Computed values

An O atom (bonded to 2 Ga and 1 Zn; 3.32 Å from the defect) at interstitial H (charge +1; as a hydroxyl; nearest metals In at 2.5 Å, Ga at 2.6 Å, Ga at 2.7 Å, Zn at 2.7 Å and In at 3.0 Å) in amorphous form of InGaZnO4 was studied in HSE06 on r2SCAN geometries (remark: such values missed their lab check; a learned potential made the glass), where its quadrupole coupling C_Q of ¹⁷O equals 4.89 MHz.